Within r2SCAN meta-GGA, a freestanding 0.41 nm (110) film of cubic iridium (Fm3̄m, #225) (3 ML thick) is found to have a g(EF), electronic density of states per atom at the Fermi level of 1.63 states/(eV atom). Si randomly substituted for Mo in tetragonal molybdenum disilicide (I4/mmm, #139) (12.2 defects per 100 lattice sites, i.e. 37% of the Mo sublattice) was studied in r2SCAN on PBEsol geometries (remark: the lattice partly rebuilt itself on relaxing), where its g(EF), electronic density of states per atom at the Fermi level equals 0.30 states/(eV atom). Within LDA on PBEsol geometries, randomly placed Pt atoms on Ni sites in NiSi (Pnma) (12.0 per 100 lattice sites, or 24% of the Ni sites) is found to have a g(EF), electronic density of states per atom at the Fermi level of 0.28 states/(eV atom). Within RPBE on rescaled r2SCAN geometries, a free-standing 1.84 nm thick (111) film of CoSi2 (Fm-3m) (18 atomic layers, both faces Si-terminated and cut 0.77 Å above the next Co layer, with 8.2 H atoms/nm² adsorbed in an ordered layer on the top face) is found to have a density of states at the Fermi energy per conductor atom of 0.406 states/(eV atom). Within r2SCAN on PBEsol geometries, Si randomly substituted for Rh in orthorhombic rhodium silicide (Pnma, #62) (12.0 defects per 100 lattice sites, i.e. 24% of the Rh sublattice) (remark: a cell changed shape, which a film might not allow) is found to have a g(EF), electronic density of states per atom at the Fermi level of 0.25 states/(eV atom). A free-standing 1.29 nm thick (100) film of NiAl (Pm-3m) (9 atomic layers, both faces Al-terminated, with 6.1 Cl atoms/nm² adsorbed in an ordered layer on the top face) was studied in PBEsol on rescaled r2SCAN geometries, where its density of states at the Fermi energy per conductor atom equals 0.468 states/(eV atom). A freestanding 0.64 nm (0001) film of hexagonal ruthenium (P6₃/mmc, #194) (3 atomic layers thick, top surface covered by an ordered oxygen overlayer at 7.9 atoms nm⁻²) was studied in RPBE on rescaled r2SCAN geometries, where its density of states at the Fermi energy per conductor atom equals 1.07 states/(eV atom). A freestanding 1.9 nm (110) film of cubic ruthenium aluminide (Pm3̄m, #221) (9 atomic layers thick, top surface covered by an ordered oxygen overlayer at 7.9 atoms nm⁻²) was studied in RPBE on rescaled r2SCAN geometries (remark: functionals differ widely on its moments), where its density of states at the Fermi energy per conductor atom equals 0.912 states/(eV atom). A freestanding 2.9 nm (100) film of tetragonal copper dialuminide (I4/mcm, #140) (29 atomic planes thick, aluminum outermost on each side, initially 1.09 Å from the aluminum plane beneath) was studied in PBEsol on rescaled r2SCAN geometries, where its g(EF), electronic density of states per atom at the Fermi level equals 0.357 states/(eV atom). A freestanding 4.02 nm (110) film of cubic AlIr (Pm3̄m, #221) (19 ML thick) was studied in PBEsol + non-self-consistent spin-orbit coupling on rescaled r2SCAN geometries, where its g(EF), electronic density of states per atom at the Fermi level equals 0.214 states/(eV atom). A freestanding 0.66 nm (111) film of cubic rhodium (Fm3̄m, #225) (3 atomic layers thick, top surface covered by an ordered oxygen overlayer at 8 atoms nm⁻²) was studied in PBEsol on rescaled r2SCAN geometries (remark: functionals differ widely on its moments), where its density of states at the Fermi energy per conductor atom equals 1.72 states/(eV atom).